Computed values

BaCu$_2$S$_2$ [No. 62], (210) face by r2SCAN+rVV10 -> ionization potential 3.7 eV
CsNdO2 [P63/mmc], (0001) surface by DFT-r2SCAN (remark: 4f levels left out) -> ionization potential 2.2 eV
RhAsS [P213], (100) surface by r2SCAN+rVV10 -> ionization potential 5.2 eV
CsSbF$_6$ [No. 148], (11$\bar{2}$0) face by DFT-r2SCAN -> ionization potential 10.0 eV